First-principles data

When non-crystalline Hf<sub>0.71</sub>Al<sub>0.29</sub>O<sub>1.067</sub>N<sub>0.525</sub> is calculated with r2SCAN+rVV10 (remark: a learned potential made the glass), the density is 8.414 g/cm³, the Young's modulus is 165 GPa, the mean coordination of the cations is 5.60, the mean bond length is 2.063 Å and the formation energy is -2.88 eV/atom. We ran r2SCAN+rVV10 on amorphous Zr64Y36 oxide (remark: a learned potential made the glass) and found that its density is 5.448 g/cm³, its Young's modulus is 132 GPa, its mean coordination of the cations is 6.56, its mean bond length is 2.199 Å and its formation energy is -3.75 eV/atom. When non-crystalline (ZnO)<sub>0.788</sub>(Al<sub>2</sub>O<sub>3</sub>)<sub>0.212</sub> is calculated with r2SCAN+rVV10 (remark: a learned potential made the glass), the density is 4.439 g/cm³, the Young's modulus is 100 GPa, the mean coordination of the cations is 4.12, the mean bond length is 1.906 Å and the formation energy is -2.21 eV/atom. We ran r2SCAN+rVV10 on non-crystalline (Ta<sub>2</sub>O<sub>5</sub>)<sub>0.484</sub>(TiO<sub>2</sub>)<sub>0.413</sub>(La<sub>2</sub>O<sub>3</sub>)<sub>0.103</sub> (remark: a learned potential made the glass) and found that its density is 6.668 g/cm³, its Young's modulus is 92.2 GPa, its mean coordination of the cations is 5.89, its mean bond length is 2.051 Å and its formation energy is -3.19 eV/atom. When amorphous Zr65Ti19Al16 is calculated with r²SCAN (remark: a learned potential made the glass), the density is 5.746 g/cm³, the mean coordination is 12.2, the mean bond length is 3.092 Å and the formation energy is -0.0369 eV/atom. When non-crystalline (ZrO<sub>2</sub>)<sub>0.876</sub>(Y<sub>2</sub>O<sub>3</sub>)<sub>0.124</sub> is calculated with r2SCAN+rVV10 (remark: a learned potential made the glass), the density is 5.280 g/cm³, the Young's modulus is 122 GPa, the mean coordination of the cations is 6.37, the mean bond length is 2.166 Å and the formation energy is -3.70 eV/atom. We ran r2SCAN+rVV10 on non-crystalline Hf<sub>0.72</sub>Lu<sub>0.28</sub>O<sub>1.471</sub>N<sub>0.26</sub> (remark: a learned potential made the glass) and found that its density is 9.579 g/cm³, its Young's modulus is 145 GPa, its mean coordination of the cations is 6.12, its mean bond length is 2.153 Å and its formation energy is -3.42 eV/atom. When non-crystalline Si<sub>0.81</sub>Al<sub>0.12</sub>Y<sub>0.07</sub>O<sub>0.487</sub>N<sub>0.945</sub> is calculated with r2SCAN+rVV10 (remark: a learned potential made the glass), the density is 3.090 g/cm³, the Young's modulus is 184 GPa, the mean coordination of the cations is 4.16, the mean bond length is 1.801 Å and the formation energy is -1.74 eV/atom. We ran r²SCAN on amorphous Co58B35Si7 (remark: a learned potential made the glass) and found that its density is 7.490 g/cm³, its mean coordination is 11.4, its mean bond length is 2.309 Å and its formation energy is -0.0692 eV/atom. When non-crystalline (SiO<sub>2</sub>)<sub>0.69</sub>(B<sub>2</sub>O<sub>3</sub>)<sub>0.149</sub>(SrO)<sub>0.161</sub> is calculated with r2SCAN+rVV10 (remark: a learned potential made the glass), the density is 2.548 g/cm³, the Young's modulus is 53.5 GPa, the mean coordination of the cations is 4.13, the mean bond length is 1.795 Å and the formation energy is -2.92 eV/atom. When a-Ni<sub>45</sub>Co<sub>31</sub>B<sub>24</sub> (at.%) is calculated with r²SCAN (remark: a learned potential made the glass), the density is 8.262 g/cm³, the mean coordination is 11.9, the mean bond length is 2.366 Å and the formation energy is -0.0295 eV/atom. When non-crystalline (ZnO)<sub>0.385</sub>(MgO)<sub>0.373</sub>(In<sub>2</sub>O<sub>3</sub>)<sub>0.18</sub>(Ga<sub>2</sub>O<sub>3</sub>)<sub>0.062</sub> is calculated with r2SCAN+rVV10 (remark: a learned potential made the glass), the density is 5.375 g/cm³, the Young's modulus is 108 GPa, the mean coordination of the cations is 4.74, the mean bond length is 2.042 Å and the formation energy is -2.03 eV/atom.